Within the study of adsorption in HSE06+D4 (starting from r²SCAN's structures), a (10-17)-oriented Hf$_{4}$N$_{3}$ surface (space group R3m, #160) (remark: on one of two sides that nearly tie) is found to have a hydrogen adsorption energy E$_{ads}$ at the HSE06-D4 level of -1.26 eV.
The (010) surface of CsLaCdTe3 (space group Cmcm) was studied in the study of adsorption in HSE06+D4 (starting from r²SCAN+rVV10's structures), where its hydrogen adsorption energy E$_{ads}$ at the HSE06-D4 level equals 1.59 eV.
a (11-20)-oriented ZnAlSbTe surface (space group R3m, #160) was studied in the study of adsorption in HSE06+D4 (starting from r²SCAN+rVV10's structures), where its hydrogen adsorption energy E$_{ads}$ at the HSE06-D4 level equals 0.38 eV.
a (010)-oriented HfTi$_{3}$N surface (space group Pmn2$_{1}$, #31) was studied in the study of adsorption in HSE06+D4 (starting from r²SCAN's structures), where its hydrogen adsorption energy E$_{ads}$ at the HSE06-D4 level equals -1.30 eV.